Computed values

When a neutral Ca vacancy in CaO3 (Aea2) (Ca-rich) is calculated with r2SCAN meta-GGA, the E_form is 8.50 eV.